compound & space group & method & remark & Pugh's ratio B/G & speed of longitudinal sound waves [km s⁻¹] & transverse acoustic velocity [km s⁻¹] & average speed of sound [km s⁻¹] & Debye temperature θ$_{D}$ [K] & minimum phonon thermal conductivity [W m⁻¹ K⁻¹] \\
\hline
Bi2 Si1 Ti6 & P-62m & r²SCAN & metallic, and in good metals electrons carry most of the heat & 2.01 & 4.96 & 2.71 & 3.03 & 340 & 0.82 \\
Ba1 Ge2 La2 S8 & Cc & r²SCAN+rVV10 & - & 2.90 & 3.89 & 1.89 & 2.12 & 214 & 0.49 \\
Ir3 Rh3 Sc2 & Pmmm & r²SCAN & metallic, and in good metals electrons carry most of the heat & 2.17 & 5.27 & 2.82 & 3.15 & 381 & 1.0 \\
BaBiAuSe3 & P21/m & r²SCAN+rVV10 & - & 2.00 & 3.03 & 1.66 & 1.85 & 181 & 0.38 \\
Ru2 Sn1 Zn1 & Fm-3m & r²SCAN & metallic, and in good metals electrons carry most of the heat & 2.30 & 5.46 & 2.87 & 3.21 & 388 & 1.0 \\
Ba1 Fe1 O5 Sr2 & Immm & r²SCAN+U & - & 2.69 & 5.39 & 2.69 & 3.01 & 365 & 0.99 \\
Au1 Ba8 Sb5 & I-4 & r²SCAN+rVV10 & - & 1.69 & 3.03 & 1.74 & 1.94 & 168 & 0.31 \\
Ti3Nb2B6 & Cmmm & r²SCAN & metallic, and in good metals electrons carry most of the heat & 1.16 & 9.61 & 6.08 & 6.69 & 915 & 2.6 \\
Nd1 Rh3 Si2 & P6/mmm & r²SCAN & metallic, and in good metals electrons carry most of the heat & 1.75 & 6.14 & 3.50 & 3.89 & 457 & 1.1 \\
Co8 Si1 & I4/mmm & r²SCAN & metallic, and in good metals electrons carry most of the heat & 2.31 & 6.14 & 3.22 & 3.60 & 485 & 1.4 \\
Yb$_{2}$(C$_{3}$H$_{2}$O$_{6}$)$_{3}$·6H$_{2}$O & R32 & r²SCAN+rVV10 & - & 2.19 & 5.07 & 2.70 & 3.02 & 418 & 1.3 \\
K2 Mn1 O7 V2 & P-42$_{1}$m & r²SCAN+U & - & 2.35 & 4.67 & 2.43 & 2.72 & 315 & 0.80 \\
Mn4 Ta1 W1 & P-3m1 & r²SCAN & metallic, and in good metals electrons carry most of the heat & 1.11 & 4.87 & 3.12 & 3.42 & 425 & 1.1 \\
Cr2 Ga1 Na1 O8 & C2/m & r²SCAN & - & 1.48 & 4.99 & 2.98 & 3.30 & 417 & 1.1 \\
Ag1 Pt5 Sc6 & Immm & r²SCAN & metallic, and in good metals electrons carry most of the heat & 3.68 & 4.27 & 1.91 & 2.15 & 244 & 0.65 \\
Cl13 Mo6 Na1 & P-1 & r²SCAN+U+rVV10 & - & 1.74 & 2.92 & 1.67 & 1.85 & 192 & 0.42 \\